crystal; space group; lab value; theory; result
Sn₄Zr₅; P6₃/mcm, #193; -; DFT-r2SCAN; magnetic moment per atom 0.00 μB per atom
PbTeO₃; P2₁/c, #14; PbTeO3 (plumbotellurite, α, orthorhombic): refractive index 2.23 (at 589 nm); r²SCAN, of the electrons alone, at long wavelengths; "linear birefringence 0.161; optical refractive index 2.213"
Y₂LaB₆C₃; R3̄m, #166; -; isotropic Eliashberg theory in r²SCAN; superconducting transition temperature from isotropic Eliashberg theory 2.0 K
SrCaO2; I41/amd; -; a calculation of effective masses (r²SCAN on HSE06's structure, without spin-orbit coupling); energy separation between the VBM and the opposite-spin valence band edge 0.00 eV